Simulation summary

Task: estimate the PBE+D4 result for a sheet of Tl2O [R-3m] (1 layer).
Answer: CBM depth below vacuum 3.83 eV

Q: What does PBE give for the (11-20) surface of Ga5Sb4Bi [R3m] (6.6 Å film)?
A: The CBM depth below vacuum is 4.43 eV.

Task: estimate the PBEsol result for the (100) surface of LaSi2TaO8 [I-4m2] (3.4 Å film).
Answer: CBM depth below vacuum 4.96 eV

Task: estimate the LDA result for a 2D slab of Pt3SSe5 [Cm, monoclinic] (N = 2 layers) (remark: doubtful).
Answer: CBM depth below vacuum 4.69 eV

Experimentally, LiNbO3 (R3c) has an electron affinity of 1.5 eV.
Task: estimate the PBEsol result for ferroelectric LiNbO3(11-20) surface [R3c, rhombohedral] (slab thickness = 5.1 Å).
Answer: CBM depth below vacuum 2.78 eV

Task: estimate the rev-vdW-DF2 result for a 2D slab of 2H-WTe2 (N = 3 layers).
Answer: CBM depth below vacuum 3.92 eV

In experiments on HfO2 (phase not stated), the electron affinity is 2.7 eV.
Task: estimate the HSE06@PBE result for monoclinic HfO2(001) surface (slab thickness = 7.8 Å).
Answer: CBM depth below vacuum 2.38 eV

Q: What does PBE+D3(BJ) give for a sheet of 3R-MoSe2 [R3m] (5 layers) (remark: doubtful)?
A: The CBM depth below vacuum is 3.96 eV.

Q: What does PBE+D3(BJ) give for a 2D slab of HfSSe [P3m1, trigonal] (N = 5 layers) (remark: doubtful)?
A: The CBM depth below vacuum is 5.08 eV.

Task: estimate the PBEsol result for the (100) surface of Zn3SeTe2 [Imm2] (8.4 Å film).
Answer: CBM depth below vacuum 3.50 eV

Q: What does PBE0@PBE give for the (100) surface of α-cristobalite GeO2 [P41212] (10.0 Å film)?
A: The CBM depth below vacuum is 4.20 eV.

Task: estimate the LDA result for ilmenite-type ZnSnO3(0001) surface (slab thickness = 4.8 Å).
Answer: CBM depth below vacuum 4.80 eV

Task: estimate the PBEsol result for the (11-20) surface plane of yttrium aluminum oxide YAlO3 [R-3c, rhombohedral] (slab thickness = 10.5 Å).
Answer: CBM depth below vacuum 2.48 eV

Task: estimate the LAK result for a 2D slab of Sb2Te3 [R-3m, rhombohedral] (N = 3 layers).
Answer: CBM depth below vacuum 4.14 eV

When Si3N4 (amorphous) is measured, the electron affinity is 2.1 eV.
Q: What does PBE give for β-Si3N4(0001) surface (slab thickness = 7.3 Å)?
A: The CBM depth below vacuum is 3.91 eV.

Task: estimate the PBEsol+D3(BJ) result for GeSiO4(010) surface [Cmmm, orthorhombic] (slab thickness = 9.2 Å).
Answer: CBM depth below vacuum 5.57 eV